Calculated properties

compound & case & theory & remark & d$_{min}$(Mo–Mo) [Å] & maximum Mo–Mo bond length [Å] & shortest surface–adsorbate Mo–C distance [Å] & longest Mo–C bond length to the adsorbate [Å] \\
\hline
pristine Mo(110) & surface Mo atom (bonded to 10 Mo, and to 3 C of the adsorbate; 0.1 Å above the adsorbate-free surface's top heavy atom) beside reacted thiophene (rearranged), at a coverage of 0.89/nm² & r2SCAN+rVV10 & other products may be lower & 2.64 & 3.17 & 2.25 & 2.59 \\